Simulation summary

Q: What does r2SCAN+rVV10 give for an N atom (in C12H29N3Ta; bonded to 2 C and Ta; one of 2 alike) of the adsorbed product of the step O-H* + Ta(NtBu)(NEt2)3 → O-Ta(NtBu)(NEt2)2* + HNEt2 on a-HfO2 functionalized with OH at 6.7 groups/nm² (coverage 0.84 per nm²) (remark: one small patch, and a learned potential made the glass; the product may have lower forms)?
A: The shortest bond length N-C is 1.45 Å, the longest bond length N-C is 1.46 Å, the bond length N-Ta is 2.04 Å and the height above the adsorbate-free surface's top heavy atom is 2.7 Å.